DFT results

[r2SCAN] orthorhombic Zr2Pd3Ga4 (Cmce): imaginary dielectric function ε_2 (interband only) at 0.5 eV = 88, imaginary dielectric function ε_2 (interband only) at 0.75 eV = 55, imaginary dielectric function ε_2 (interband only) at 1 eV = 43, imaginary dielectric function ε_2 (interband only) at 1.25 eV = 32, imaginary dielectric function ε_2 (interband only) at 1.5 eV = 22, imaginary dielectric function ε_2 (interband only) at 2 eV = 16
[r2SCAN] monoclinic Y3Zn4Si2 (C2/m): imaginary dielectric function ε_2 (interband only) at 3 eV = 12, imaginary dielectric function ε_2 (interband only) at 5 eV = 9.6
[r2SCAN] orthorhombic CuCoPdS4 (Imma): imaginary dielectric function ε_2 (interband only) at 0.5 eV = 0.90, imaginary dielectric function ε_2 (interband only) at 0.75 eV = 8.2, imaginary dielectric function ε_2 (interband only) at 1 eV = 13, imaginary dielectric function ε_2 (interband only) at 1.25 eV = 16, imaginary dielectric function ε_2 (interband only) at 1.5 eV = 22, imaginary dielectric function ε_2 (interband only) at 2 eV = 18
[r2SCAN] cubic Ra2ScReO6 (Fm-3m): imaginary dielectric function ε_2 (interband only) at 0.5 eV = 0.73, imaginary dielectric function ε_2 (interband only) at 0.75 eV = 0.07, imaginary dielectric function ε_2 (interband only) at 1 eV = 0.25, imaginary dielectric function ε_2 (interband only) at 1.25 eV = 10, imaginary dielectric function ε_2 (interband only) at 1.5 eV = 3.5, imaginary dielectric function ε_2 (interband only) at 2 eV = 0.03
[r2SCAN] cubic V6NiGa (Pm-3): imaginary dielectric function ε_2 (interband only) at 0.5 eV = 91, imaginary dielectric function ε_2 (interband only) at 0.75 eV = 76, imaginary dielectric function ε_2 (interband only) at 1 eV = 68, imaginary dielectric function ε_2 (interband only) at 1.25 eV = 53, imaginary dielectric function ε_2 (interband only) at 1.5 eV = 52, imaginary dielectric function ε_2 (interband only) at 2 eV = 31
[r2SCAN] tetragonal Ag9Au2Sn (P4/mmm): imaginary dielectric function ε_2 (interband only) at 3 eV = 3.4, imaginary dielectric function ε_2 (interband only) at 5 eV = 4.0
[r2SCAN] hexagonal MgPt2B (P6222): imaginary dielectric function ε_2 (interband only) at 3 eV = 11, imaginary dielectric function ε_2 (interband only) at 5 eV = 7.0
[r2SCAN] tetragonal CePd2Si2 (I4/mmm): imaginary dielectric function ε_2 (interband only) at 0.5 eV = 68, imaginary dielectric function ε_2 (interband only) at 0.75 eV = 58, imaginary dielectric function ε_2 (interband only) at 1 eV = 35, imaginary dielectric function ε_2 (interband only) at 1.25 eV = 21, imaginary dielectric function ε_2 (interband only) at 1.5 eV = 22, imaginary dielectric function ε_2 (interband only) at 2 eV = 13
[r2SCAN] tetragonal Hf4NbC5 (I4/m): imaginary dielectric function ε_2 (interband only) at 3 eV = 12, imaginary dielectric function ε_2 (interband only) at 5 eV = 11
[r2SCAN] NiCu5Zn4 (P4/mmm): imaginary dielectric function ε_2 (interband only) at 3 eV = 6.6, imaginary dielectric function ε_2 (interband only) at 5 eV = 6.8
[r2SCAN] orthorhombic MgHf2In5 (Pbam): imaginary dielectric function ε_2 (interband only) at 3 eV = 16, imaginary dielectric function ε_2 (interband only) at 5 eV = 10
[r2SCAN] tetragonal HfPd9In2 (P4/mmm): imaginary dielectric function ε_2 (interband only) at 0.5 eV = 59, imaginary dielectric function ε_2 (interband only) at 0.75 eV = 47, imaginary dielectric function ε_2 (interband only) at 1 eV = 24, imaginary dielectric function ε_2 (interband only) at 1.25 eV = 23, imaginary dielectric function ε_2 (interband only) at 1.5 eV = 26, imaginary dielectric function ε_2 (interband only) at 2 eV = 31
[r2SCAN] orthorhombic Mg3Cu2Ga9 (Immm): imaginary dielectric function ε_2 (interband only) at 0.5 eV = 63, imaginary dielectric function ε_2 (interband only) at 0.75 eV = 67, imaginary dielectric function ε_2 (interband only) at 1 eV = 67, imaginary dielectric function ε_2 (interband only) at 1.25 eV = 49, imaginary dielectric function ε_2 (interband only) at 1.5 eV = 47, imaginary dielectric function ε_2 (interband only) at 2 eV = 35
[r2SCAN+rVV10] orthorhombic La5CoBi2 (Pbam): imaginary dielectric function ε_2 (interband only) at 0.5 eV = 57, imaginary dielectric function ε_2 (interband only) at 0.75 eV = 38, imaginary dielectric function ε_2 (interband only) at 1 eV = 28, imaginary dielectric function ε_2 (interband only) at 1.25 eV = 16, imaginary dielectric function ε_2 (interband only) at 1.5 eV = 12, imaginary dielectric function ε_2 (interband only) at 2 eV = 15
[r2SCAN] orthorhombic Cu5AuZn2 (Pbam): imaginary dielectric function ε_2 (interband only) at 3 eV = 8.3, imaginary dielectric function ε_2 (interband only) at 5 eV = 5.4
[r2SCAN] monoclinic Ca2PtSn2 (C2/m): imaginary dielectric function ε_2 (interband only) at 3 eV = 11, imaginary dielectric function ε_2 (interband only) at 5 eV = 7.0
[r2SCAN] hexagonal Mo2Fe3Co (P63/mmc): imaginary dielectric function ε_2 (interband only) at 3 eV = 22, imaginary dielectric function ε_2 (interband only) at 5 eV = 9.3
[r2SCAN+rVV10] tetragonal In4As3S (I-42m): imaginary dielectric function ε_2 (interband only) at 0.5 eV = 11, imaginary dielectric function ε_2 (interband only) at 0.75 eV = 2.5, imaginary dielectric function ε_2 (interband only) at 1 eV = 1.2, imaginary dielectric function ε_2 (interband only) at 1.25 eV = 0.78, imaginary dielectric function ε_2 (interband only) at 1.5 eV = 0.38, imaginary dielectric function ε_2 (interband only) at 2 eV = 0.35
[r2SCAN] YScZr2As4 (P2/m): imaginary dielectric function ε_2 (interband only) at 0.5 eV = 9.7, imaginary dielectric function ε_2 (interband only) at 0.75 eV = 10, imaginary dielectric function ε_2 (interband only) at 1 eV = 7.4, imaginary dielectric function ε_2 (interband only) at 1.25 eV = 7.0, imaginary dielectric function ε_2 (interband only) at 1.5 eV = 7.3, imaginary dielectric function ε_2 (interband only) at 2 eV = 8.7
[r2SCAN] La4Y3 (I4/mmm): imaginary dielectric function ε_2 (interband only) at 3 eV = 8.8, imaginary dielectric function ε_2 (interband only) at 5 eV = 3.0
[r2SCAN] hexagonal LaAuZn (P63/mmc): imaginary dielectric function ε_2 (interband only) at 0.5 eV = 69, imaginary dielectric function ε_2 (interband only) at 0.75 eV = 61, imaginary dielectric function ε_2 (interband only) at 1 eV = 41, imaginary dielectric function ε_2 (interband only) at 1.25 eV = 31, imaginary dielectric function ε_2 (interband only) at 1.5 eV = 20, imaginary dielectric function ε_2 (interband only) at 2 eV = 10
[r2SCAN] tetragonal MgIn11 (P4/mmm): imaginary dielectric function ε_2 (interband only) at 3 eV = 4.0, imaginary dielectric function ε_2 (interband only) at 5 eV = 0.89
[r2SCAN+rVV10] hexagonal Th6RuTe2 (P-62m): imaginary dielectric function ε_2 (interband only) at 3 eV = 12, imaginary dielectric function ε_2 (interband only) at 5 eV = 9.3
[r2SCAN] rhombohedral YHf3Al8 (R3m): imaginary dielectric function ε_2 (interband only) at 0.5 eV = 49, imaginary dielectric function ε_2 (interband only) at 0.75 eV = 41, imaginary dielectric function ε_2 (interband only) at 1 eV = 35, imaginary dielectric function ε_2 (interband only) at 1.25 eV = 32, imaginary dielectric function ε_2 (interband only) at 1.5 eV = 35, imaginary dielectric function ε_2 (interband only) at 2 eV = 34
[r2SCAN] trigonal Ni2AuTe3 (P-3m1): imaginary dielectric function ε_2 (interband only) at 3 eV = 11, imaginary dielectric function ε_2 (interband only) at 5 eV = 6.9
[r2SCAN] monoclinic Ag3Sc2SnSe6 (C2/m): imaginary dielectric function ε_2 (interband only) at 0.5 eV = 0.14, imaginary dielectric function ε_2 (interband only) at 0.75 eV = 2.0, imaginary dielectric function ε_2 (interband only) at 1 eV = 4.5, imaginary dielectric function ε_2 (interband only) at 1.25 eV = 5.6, imaginary dielectric function ε_2 (interband only) at 1.5 eV = 7.0, imaginary dielectric function ε_2 (interband only) at 2 eV = 4.8
[r2SCAN] orthorhombic Sc2MgGa3 (Fmmm): imaginary dielectric function ε_2 (interband only) at 0.5 eV = 47, imaginary dielectric function ε_2 (interband only) at 0.75 eV = 33, imaginary dielectric function ε_2 (interband only) at 1 eV = 33, imaginary dielectric function ε_2 (interband only) at 1.25 eV = 26, imaginary dielectric function ε_2 (interband only) at 1.5 eV = 24, imaginary dielectric function ε_2 (interband only) at 2 eV = 22
[r2SCAN] orthorhombic Sr3Pd2In9 (Immm): imaginary dielectric function ε_2 (interband only) at 3 eV = 13, imaginary dielectric function ε_2 (interband only) at 5 eV = 5.3
[r2SCAN] orthorhombic YPt2Al5 (Immm): imaginary dielectric function ε_2 (interband only) at 3 eV = 13, imaginary dielectric function ε_2 (interband only) at 5 eV = 7.3
[r2SCAN] trigonal AgNi2Se3 (P-3m1): imaginary dielectric function ε_2 (interband only) at 0.5 eV = 32, imaginary dielectric function ε_2 (interband only) at 0.75 eV = 22, imaginary dielectric function ε_2 (interband only) at 1 eV = 19, imaginary dielectric function ε_2 (interband only) at 1.25 eV = 23, imaginary dielectric function ε_2 (interband only) at 1.5 eV = 23, imaginary dielectric function ε_2 (interband only) at 2 eV = 21
[r2SCAN] orthorhombic La3RuPd2 (Cmmm): imaginary dielectric function ε_2 (interband only) at 3 eV = 12, imaginary dielectric function ε_2 (interband only) at 5 eV = 9.2
[r2SCAN] tetragonal SrMgAgSn2 (I-4m2): imaginary dielectric function ε_2 (interband only) at 3 eV = 12, imaginary dielectric function ε_2 (interband only) at 5 eV = 5.9